Calculated properties

formula  symmetry  theory  result
CaMg₆Ag₄  P6̄m2  r2SCAN  hyperbolic bandwidth 0.00 eV; mean imaginary dielectric constant ε₂ due to interband transitions at wavelengths of 800 to 2500 nm 50
Rb₂TeCl₂F₄  I4/mmm  r2SCAN+rVV10  E(VB) − E(VB−1) 1.83 eV
ZrMoO₅  C2/c  r2SCAN  absolute value of eQV_zz/h at the molybdenum nucleus 1.88 MHz; highest NQR transition frequency for Mo 0.528 MHz
Mg(IO3)2  P21  r2SCAN  I 5p orbital occupancy per atom 2.2; occupied I 5p band centre relative to the VBM -4.89 eV; O 2p orbital occupancy per atom 5.0; occupied O 2p band centre relative to the VBM -2.16 eV
Sr₃YbRhO₆  R3̄c  r2SCAN  volumetric mass density 6.82 g/cc
Hf₂Nb₂C₃  C2/m  r2SCAN  absorption cross section per particle volume (C_abs/V) for a small sphere immersed in water, 400 to 700 nm 13 μm²/μm³; absorption cross section per particle volume (C_abs/V) for a small sphere immersed in water, 700 to 1350 nm 5.6 μm²/μm³
SrCuP₂  Fmm2  r2SCAN  bare plasma frequency ω_pl 3.07 eV; RMS Fermi velocity 3.78 ×10⁵ m/s; ρ_0λ product 22.0 ×10⁻¹⁶ Ω m²; smallest intraband plasma frequency 0.88 eV; highest plasma frequency ω_p in any direction 3.77 eV; electrical resistivity times electron mean free path (ρ·λ) for transport along the best axis 15.5 ×10⁻¹⁶ Ω m²
SrMoO3(SeO3)  P-1  r2SCAN  formation energy relative to the convex hull 0.0 meV atom⁻¹; atomization energy per atom 5.10 eV atom⁻¹; volumetric mass density 4.59 g/cc
ZnGa4Al15  P4/mmm  r2SCAN  volume 16.0 Å³ per atom
Sr5Au2Si2  Cmce  r2SCAN  formation energy per atom -0.58 eV atom⁻¹
Cs₂S₅O₁₆  P2₁  r2SCAN  average partial charge on cesium by Bader partitioning 0.95 e; average partial charge on sulfur by Bader partitioning 3.87 e; average partial charge on oxygen by Bader partitioning -1.33 e
VZn₂Ga  P4/mmm  r2SCAN  compression modulus 111 GPa
WMnCo₂  P4/mmm  r2SCAN  theoretical energy gap 0.00 eV
Ce₂GaAl₅  Amm2  r2SCAN  Ga 4p orbital occupancy per atom 2.0; centroid of the occupied Ga 4p PDOS (E_F = 0) -2.80 eV; Al 3p orbital occupancy per atom 2.0; centroid of the occupied Al 3p PDOS (E_F = 0) -2.83 eV
TlLaP2Se6  P21/c  r2SCAN+rVV10  Tl 6s orbital occupancy per atom 2.0; occupied Tl 6s band centre relative to the VBM -3.90 eV; Tl 6p orbital occupancy per atom 0.9; La 5d orbital occupancy per atom 1.7; La 4f orbital occupancy per atom 0.2; occupied La 4f band centre relative to the VBM -1.30 eV
La₃YRu₈P₈  P4/mmm  r2SCAN  formation energy per atom -1.15 eV atom⁻¹
NbRhGa  P63/mmc  r2SCAN  bare plasma frequency ω_pl 5.18 eV; RMS Fermi velocity 6.40 ×10⁵ m/s; ρ_0λ product 12.5 ×10⁻¹⁶ Ω m²; smallest intraband plasma frequency 4.12 eV; highest plasma frequency ω_p in any direction 6.84 eV; electrical resistivity times electron mean free path (ρ·λ) for transport along the best axis 9.29 ×10⁻¹⁶ Ω m²
SmMnO₃  Pnma  r2SCAN+U  m_e* (DOS) 1.9 m0; effective density of states for electrons at T = 300 K 6.6e+19 per cm³; splitting between the lowest CB and the next like-spin CB 0.81 eV; absolute energy difference between the majority- and minority-spin conduction band edges 1.97 eV; valence-band hole effective mass 2.6 m0; valence-band density-of-states effective mass 2.8 m0
La₁₂CuIn₃  P4/mmm  r2SCAN  bare plasma frequency ω_pl 2.79 eV; RMS Fermi velocity 2.89 ×10⁵ m/s; ρ_0λ product 20.5 ×10⁻¹⁶ Ω m²; smallest intraband plasma frequency 2.45 eV; highest plasma frequency ω_p in any direction 2.95 eV; electrical resistivity times electron mean free path (ρ·λ) for transport along the best axis 18.4 ×10⁻¹⁶ Ω m²
Y₃CBr₅  P1̄  r2SCAN+rVV10  mean Y Bader volume 15.6 Å^3; mean C Bader volume 15.6 Å^3; mean Br Bader volume 36.8 Å^3
AmPt  Cmcm  r2SCAN  average partial charge on americium by Bader partitioning 1.26 e; average partial charge on platinum by Bader partitioning -1.26 e
Y₅AsP₄  Immm  r2SCAN  Y 4d orbital occupancy per atom 1.9; As 4s orbital occupancy per atom 1.5; centroid of the occupied As 4s PDOS (E_F = 0) -10.27 eV; As 4p orbital occupancy per atom 4.0; centroid of the occupied As 4p PDOS (E_F = 0) -2.13 eV; P 3p orbital occupancy per atom 4.0
TaVC2  R-3m  r2SCAN  ε_2 at 3 eV excluding the intraband (Drude) term 13; ε_2 at 5 eV excluding the intraband (Drude) term 12
Y3GaN2  P63/mmc  r2SCAN  ε_2 at 0.5 eV excluding the intraband (Drude) term 13; ε_2 at 0.75 eV excluding the intraband (Drude) term 11; ε_2 at 1 eV excluding the intraband (Drude) term 9.2; ε_2 at 1.25 eV excluding the intraband (Drude) term 17; ε_2 at 1.5 eV excluding the intraband (Drude) term 15; ε_2 at 2 eV excluding the intraband (Drude) term 9.3